Computed values

monoclinic BaSrLaTaO6 [Cm] by WC (remark: doubtful: the cell and its end members may not have kept one structure) → enthalpy of mixing ΔH_mix from the C2/m end members Ba2LaTaO6 and Sr2LaTaO6 4.601 meV/atom